{"compound": "aluminium nitride", "system": "(Ga_Al + Mg_Al) complex, net charge -1 e", "method": "r²SCAN", "remark": "such values missed their lab check, which had only other elements", "initial-state Al 2p binding-energy shift from the perfect crystal (mean over 4 atoms 2.7 Å from the defect's centre) [eV]": -0.65, "initial-state Al 2p binding-energy shift from the perfect crystal (one atom 3.8 Å from the defect's centre) [eV]": -0.55, "initial-state Al 2p binding-energy shift from the perfect crystal (mean over 2 atoms 4.4 Å from the defect's centre) [eV]": -0.56}
{"compound": "alpha-aluminium oxide", "space_group": "R-3c", "system": "(Cl_O + Y_Al) complex, net charge +1 e", "method": "r²SCAN", "remark": "such values missed their lab check, which had only other elements", "initial-state Al 2p binding-energy shift from the perfect crystal (one atom 2.5 Å from the defect's centre, the lower in value of 2 sorts there) [eV]": 0.42, "initial-state Al 2p binding-energy shift from the perfect crystal (one atom 2.5 Å from the defect's centre, the higher in value of 2 sorts there) [eV]": 0.49, "initial-state Al 2p binding-energy shift from the perfect crystal (one atom 3.1 Å from the defect's centre) [eV]": 0.50}
{"compound": "rhombohedral LaAlO3", "space_group": "R-3c", "system": "Ca on La's site next to Mg on Al's site, charge 0", "method": "r²SCAN", "remark": "such values missed their lab check, which had only other elements", "initial-state Al 2p binding-energy shift from the perfect crystal (one atom 4.0 Å from the defect's centre) [eV]": -0.04}